Simulation summary

compound	space group	method	formation energy [eV/atom]	lab value
Ti(PO4)F	C2/c	r²SCAN	-2.95	-
Ru5Sc2Si3	Cmc21, No. 36	r²SCAN	-0.70	-
Sn2CaS5	Pmmn, No. 59	r2SCAN+rVV10	-0.89	-
Sr3Ir4Ge4	Immm	r²SCAN	-0.66	-
carbon (C)	R-3m, No. 166	r2SCAN+rVV10	0.01	C (diamond, Fd-3m): formation enthalpy = 1.9 kJ/mol (from graphite)
Na3Pm2YSe6	C2/m	r2SCAN+rVV10	-1.98	-
Ti2Zn3	I4/mmm	r²SCAN	-0.25	-
dimagnesium germanide (Mg2Ge)	P4/nmm, No. 129	r²SCAN	-0.22	Mg2Ge (CaF2 type (C1), Fm-3m): formation enthalpy = -115 kJ/mol (298 K)
In4Sr2Ba	Immm, No. 71	r²SCAN	-0.56	-
Sn4Sc3La2	P21/c, No. 14	r²SCAN	-0.87	-
C15H19IN2O4S2	P1, No. 1	r2SCAN+rVV10	-0.23	-
Pd4Co	I4/mmm, No. 139	r²SCAN	-0.02	-
AgTlRbCl6	C2, No. 5	r2SCAN+rVV10	-1.12	-
PtMg2Ge	P21/m, No. 11	r²SCAN	-0.56	-
Ru4Ba7O15Br2	R-3m, No. 166	r²SCAN	-2.25	-
Y6GeSb2Se3	C2/m, No. 12	r2SCAN+rVV10	-1.71	-
PuOSe	P4/nmm, No. 129	r²SCAN	-2.66	-
KAgH2	I-42d	r²SCAN	-0.12	-
Ba4SnSbO	Cmcm	r2SCAN+rVV10	-1.55	-
Pu2MgCs2Se6	C2/m, No. 12	r2SCAN+rVV10	-1.56	-
MgMn4S6	P-1	r²SCAN	-1.06	-
Bi2Sn5In2	C2/m, No. 12	r2SCAN+rVV10	0.14	-
HfMn2Na3S6	C2/m, No. 12	r²SCAN	-1.40	-
germanium(II) telluride (GeTe)	R-3m, No. 166	r2SCAN+rVV10	-0.07	GeTe (R3m): formation enthalpy = -7.8 kcal/mol, or -0.169 eV/atom (298 K)